r²SCAN+rVV10 predicts that copper magnesium indium telluride (CuMgInTe3) [No. 8] has a specific heat capacity at constant volume cV (T = 298 K) of 0.245 kJ/(kg K).